DFT results

crystal; system; method; remark; dissociation energy at 0 K [eV]
gas-phase dissociation CoCp(CO)(N2)⁻ → CoCp(N2)⁻ + CO; -; ωB97M-V//ωB97X-D3(BJ); "not checked against measurements; the double hybrid and the other functionals disagree; spin-contaminated; the ion is at best metastable"; 1.22
unimolecular decomposition of the free GeHCl cation to Cl + GeH⁺; -; ωB97M-V//ωB97X-D3(BJ); not checked against measurements; 2.35
gas-phase dissociation HfF2(NMe2)2⁻ → HfF(NMe2)2 + F⁻; -; ωB97M-V//ωB97X-D3(BJ); "not checked against measurements; the ion is at best metastable; a dipole-bound anion wouldn't show in this basis"; 3.49
Mo(NH2)⁻(g) → Mo(g) + NH2⁻(g); -; ωB97M-V//ωB97X-D3(BJ); not checked against measurements; 2.69
gas-phase dissociation SiHEt2⁺ → SiHEt⁺ + C2H5; -; ωB97M-V//ωB97X-D3(BJ); not checked against measurements; 4.15
gas-phase dissociation AlMe2(nPr)⁺ → AlMe(nPr) + CH3⁺; -; ωB97M-V//ωB97X-D3(BJ); not checked against measurements; 5.14
gas-phase fragmentation of the IrOBr3⁻ anion to IrOBr2⁻ and atomic bromine; -; ωB97M-V//ωB97X-D3(BJ); not checked against measurements; 2.33
gas-phase dissociation c-C3F6O⁺ (rearranged) → C2F3O (SMILES F[C]1OC1(F)F) + CF3⁺; parent molecule: hexafluoropropylene oxide; ωB97M-V//ωB97X-D3(BJ); not checked against measurements; 2.51
the gas-phase dissociation InCl(OH)⁻ → In(OH) + Cl⁻; -; ωB97M-V//ωB97X-D3(BJ); not checked against measurements; 1.36
bond cleavage in isolated Ir(O2CH)3⁻ giving Ir(O2CH)2 + O2CH⁻; -; ωB97M-V//ωB97X-D3(BJ); not checked against measurements; 1.81
gas-phase dissociation Rh(EtCp)(cod)⁺ → Rh(cod)⁺ + EtCp; cod: 1,5-cyclooctadiene; ωB97M-V//ωB97X-D3(BJ); not checked against measurements; 3.54
gas-phase dissociation HfCpCl⁻ → HfCp + Cl⁻; -; ωB97M-V//ωB97X-D3(BJ); not checked against measurements; 2.53
unimolecular decomposition of the free WI3 cation to I + WI2⁺; -; ωB97M-V//ωB97X-D3(BJ); "not checked against measurements; a ground state's spin is unsure"; 2.94
gas-phase dissociation SiF2(NHtBu)⁺ → SiF(NHtBu) + F⁺; -; ωB97M-V//ωB97X-D3(BJ); not checked against measurements; 14.88
gas-phase dissociation TeH(SiMe3)⁺ → TeH⁺ + SiMe3; -; ωB97M-V//ωB97X-D3(BJ); not checked against measurements; 4.11
gas-phase dissociation TiCp(OH)3⁻ → Ti(OH)3⁻ + Cp; -; ωB97M-V//ωB97X-D3(BJ); not checked against measurements; 3.32
gas-phase dissociation InHEt2⁺ → InHEt + C2H5⁺; -; ωB97M-V//ωB97X-D3(BJ); not checked against measurements; 2.69
gas-phase dissociation H2S2⁻ → SH⁻ + SH; parent molecule: disulfane; ωB97M-V//ωB97X-D3(BJ); not checked against measurements; 1.10
removal of a neutral NH2 fragment from WF2(NH2)⁺ in vacuum to leave WF2⁺; -; ωB97M-V//ωB97X-D3(BJ); "not checked against measurements; a ground state's spin is unsure"; 4.63
gas-phase release of a singly charged chlorine cation from NiCl2(OH2)⁺ to form NiCl(OH2); -; ωB97M-V//ωB97X-D3(BJ); "not checked against measurements; the double hybrid and the other functionals disagree; spin-contaminated"; 6.21
removal of a neutral CO fragment from FeBr(CO)4⁺ in vacuum to leave FeBr(CO)3⁺; -; ωB97M-V//ωB97X-D3(BJ); "not checked against measurements; far from the other functionals; a ground state's spin is unsure"; 0.44
gas-phase dissociation MoCl(NCMe)⁻ → Mo(NCMe) + Cl⁻; NCMe: acetonitrile; ωB97M-V//ωB97X-D3(BJ); "not checked against measurements; spin-contaminated"; 1.69
the gas-phase dissociation Si2H5⁺ → SiH3SiH + H⁺; -; ωB97M-V//ωB97X-D3(BJ); not checked against measurements; 8.86
gas-phase dissociation CuCp(PMe3)⁺ → CuCp + PMe3⁺; -; ωB97M-V//ωB97X-D3(BJ); not checked against measurements; 3.10